compound  symmetry  system  theory  result
monoclinic K<sub>2</sub>MoO<sub>4</sub>  C2/m, No. 12  -  r²SCAN+rVV10  bulk modulus B<sub>0</sub> 35 GPa
rhombohedral Lu<sub>6</sub>WO<sub>12</sub>  R-3, No. 148  -  HSE06  calculated minimum direct band gap 4.42 eV
orthorhombic PdAs<sub>2</sub>  Pnnm, No. 58  -  r²SCAN+rVV10  heat of formation -0.33 eV/atom
rhombohedral CrGeTe<sub>3</sub>  R-3, No. 148  -  r²SCAN+rVV10  elongation of the equilibrium crystal shape 1; flatness of the equilibrium crystal shape 3.77; surface area fraction of the dominant form on the equilibrium crystal shape 59 %; average surface energy of the equilibrium crystal shape 0.33 J/m^2; formation energy of a 5 nm nanoparticle -0.204 eV/atom; sphericity of the Wulff shape 0.71
tetragonal BaZnIn<sub>6</sub>  P4/mmm, No. 123  (102) face  r2SCAN  WF 3.88 eV
orthorhombic Rb<sub>2</sub>GeCl<sub>4</sub>  Pnma, No. 62  (100) face  r²SCAN+rVV10  surface energy per unit area 0.25 J/m^2
tetragonal GaB<sub>4</sub>As<sub>5</sub>  I-4m2, No. 119  -  r²SCAN+rVV10  magnetization M 0.00 μB/atom
trigonal Ga<sub>23</sub>Ge<sub>2</sub>As<sub>12</sub>P<sub>11</sub>  P3m1, No. 156  -  HSE06  calculated band gap 0.45 eV
Y2GaHf3N3  Cmcm  -  r2SCAN  V/N 15.7 Å³ per atom
tetragonal HfZrSe  P4/nmm, No. 129  -  r2SCAN  density 9.19 g cm⁻³; decomposition energy ΔE<sub>d</sub> (compound minus competing phases) 159 meV/atom; crystal binding energy relative to isolated atoms 5.76 eV/atom; N(E<sub>F</sub>) 0.49 per eV per atom
rhombohedral TiV<sub>2</sub>O<sub>7</sub>  R-3, No. 148  -  r²SCAN+U  V/N 17.0 Å³ per atom
triclinic Ca<sub>10</sub>CoCr<sub>9</sub>O<sub>38</sub>(O<sub>2</sub>)  P1, No. 1  -  r²SCAN+U  calculated band gap 0.90 eV
trigonal LiCuAl  P3m1, No. 156  -  PBEsol  density 4.16 g cm⁻³; decomposition energy ΔE<sub>d</sub> (compound minus competing phases) -1 meV/atom; N(E<sub>F</sub>) 0.22 per eV per atom
orthorhombic GeIrO<sub>4</sub>  Cmmm, No. 65  -  r2SCAN  modulus of rigidity (G) 116 GPa; E-modulus 303 GPa
NiCoCrNbO6  R-3  (0001) surface  the study of adsorption in HSE06+D4 (starting from r²SCAN+rVV10's structures)  HSE06-D4 adsorption energy of CO -0.56 eV
Ru2NbO6  C2/m  -  r2SCAN  V/N 11.0 Å³ per atom